formula & system & functional & remark & result \\
\hline
amorphous InGaZnO$_4$ generated with a cooling rate of 270 K/ps & H atom (neighbours Ga at 1.79 Å (which has 5 O), In at 1.97 Å (5 O); nearest O at 2.45 and 2.56 Å) at an O vacancy with one H 3.7 Å away (charge 0; as H on metal; the missing O was bonded to 2 In and 1 Ga; the metals nearest to the vacant site are In at 2.0 Å, Zn at 2.2 Å, Zn at 2.6 Å, Zn at 2.7 Å and Ga at 2.9 Å) & HSE06 on r2SCAN geometries & a learned potential made the glass; it may ionize in a larger cell & spin-up minus spin-down s-electron count in the atomic PAW sphere 0.007 electrons \\
amorphous Ga-Zn oxide (Ga:Zn = 2:1) & Ga atom (neighbours O at 1.84, 1.84, 1.90 and 2.00 Å; nearest metal Zn at 2.80 Å; 2.71 Å from the defect) at an O vacancy (charge +1; the missing O was bonded to 2 Ga and 1 Zn; nearest metals Ga at 1.9 Å, Zn at 2.2 Å, Ga at 2.7 Å, Ga at 3.1 Å and Ga at 3.3 Å) & LAK on r2SCAN geometries & a learned potential made the glass; this form is never the stable one in HSE06 & spin-up minus spin-down s-electron count in the atomic PAW sphere 0.002 electrons; n$_p$↑ − n$_p$↓ within the atomic PAW sphere -0.002 electrons; d-projected spin population within the atomic PAW sphere 0.000 electrons \\
a-InGaZnO (In:Ga:Zn = 3:1:2) & In atom (neighbours O at 2.06, 2.10, 2.13, 2.13 and 2.17 Å; nearest metal Zn at 2.87 Å; 6.23 Å from the defect) at an O vacancy holding one H (charge 0; as H on metal; the missing O was bonded to 2 In and 1 Ga; nearest metals Ga at 1.8 Å, In at 2.4 Å, In at 2.5 Å, Ga at 3.1 Å and Zn at 3.2 Å) & LAK on r2SCAN geometries & a learned potential made the glass; it may ionize in a larger cell; this form is never the stable one in HSE06 & spin-up minus spin-down s-electron count in the atomic PAW sphere 0.003 electrons; n$_p$↑ − n$_p$↓ within the atomic PAW sphere 0.001 electrons; d-projected spin population within the atomic PAW sphere 0.001 electrons \\
amorphous In-Zn oxide (In:Zn = 1:1) & Zn atom (neighbours O at 1.87, 1.93 and 1.95 Å; nearest metal Zn at 2.69 Å; 4.74 Å from the defect) at an O vacancy holding one H (charge 0; as H on metal; the missing O was bonded to 1 In and 2 Zn; nearest metals Zn at 1.8 Å, Zn at 1.9 Å, In at 2.7 Å, Zn at 3.2 Å and Zn at 3.7 Å) & HSE06 on r2SCAN geometries & a learned potential made the glass; this form is never the stable one in HSE06 & spin-up minus spin-down s-electron count in the atomic PAW sphere 0.002 electrons; n$_p$↑ − n$_p$↓ within the atomic PAW sphere 0.016 electrons; d-projected spin population within the atomic PAW sphere 0.017 electrons \\
a-InGaZnO (In:Ga:Zn = 1:2:1) & H atom (neighbours Ga at 1.65 Å (which has 3 O), Zn at 1.76 Å (3 O); nearest O at 2.59 and 2.68 Å) at an O vacancy holding one H (charge 0; as H on metal; the missing O was bonded to 2 Ga and 1 Zn; nearest metals Zn at 1.7 Å, Ga at 1.9 Å, Ga at 1.9 Å, Ga at 3.1 Å and Zn at 3.3 Å) & HSE06 on r2SCAN geometries & a learned potential made the glass; it may ionize in a larger cell; this form is never the stable one in HSE06 & spin-up minus spin-down s-electron count in the atomic PAW sphere 0.032 electrons \\
a-InGaZnO (In:Ga:Zn = 1:3:6) & Ga atom (neighbours O at 1.86, 1.88 and 1.91 Å; nearest metal Ga at 2.68 Å; 4.28 Å from the defect) with the most spin in its sphere at an O vacancy holding one H (charge 0; as H on metal; the missing O was bonded to 1 Ga and 3 Zn; nearest metals Zn at 1.5 Å, Ga at 2.0 Å, Zn at 2.5 Å, Ga at 3.1 Å and Zn at 3.1 Å) & HSE06 on r2SCAN geometries & a learned potential made the glass; this form is never the stable one in HSE06 & spin-up minus spin-down s-electron count in the atomic PAW sphere 0.120 electrons; n$_p$↑ − n$_p$↓ within the atomic PAW sphere 0.114 electrons; d-projected spin population within the atomic PAW sphere 0.008 electrons \\
amorphous In-Ga-Zn oxide (In:Ga:Zn = 3:2:1) & Ga atom (neighbours O at 1.90, 1.94, 1.96 and 1.97 Å; nearest metal In at 2.94 Å; 1.96 Å from the defect) at an O vacancy with one H 2.8 Å away (charge 0; as H on metal; the missing O was bonded to 1 In, 1 Ga and 2 Zn; the metals nearest to the vacant site are Ga at 2.0 Å, In at 2.0 Å, Zn at 2.2 Å, Zn at 2.5 Å and In at 3.6 Å) & HSE06 on r2SCAN geometries & a learned potential made the glass; it may ionize in a larger cell; this form is never the stable one in HSE06 & spin-up minus spin-down s-electron count in the atomic PAW sphere 0.040 electrons; n$_p$↑ − n$_p$↓ within the atomic PAW sphere 0.039 electrons; d-projected spin population within the atomic PAW sphere 0.013 electrons \\
amorphous In-Ga-Zn oxide (In:Ga:Zn = 3:1:1) & In atom (neighbours O at 2.02, 2.03, 2.12, 2.15 and 2.44 Å; nearest metal In at 3.17 Å; 4.7 Å from the defect) at an O vacancy holding one H (charge 0; as H on metal; the missing O was bonded to 2 In and 2 Zn; nearest metals Zn at 1.8 Å, In at 2.1 Å, Zn at 2.5 Å, In at 2.5 Å and Zn at 3.7 Å) & LAK on r2SCAN geometries & a learned potential made the glass; it may ionize in a larger cell; this form is never the stable one in HSE06 & spin-up minus spin-down s-electron count in the atomic PAW sphere 0.003 electrons; n$_p$↑ − n$_p$↓ within the atomic PAW sphere 0.003 electrons; d-projected spin population within the atomic PAW sphere 0.001 electrons \\